Calculated properties

Calculations on a complex of an oxygen monovacancy and fluorine replacing oxygen in bromellite (BeO) with HSE06 yield a binding energy (positive if they attract) (F_O(+1) + v_O(+2) → F_O–v_O(+3)) of -1.11 eV, a binding energy (positive if they attract) (F_O(+1) + v_O(0) → F_O–v_O(+1)) of 0.06 eV, a binding energy (positive if they attract) (F_O(0) + v_O(0) → F_O–v_O(0)) of 1.17 eV and a binding energy (positive if they attract) (F_O(-1) + v_O(0) → F_O–v_O(-1)) of 1.23 eV.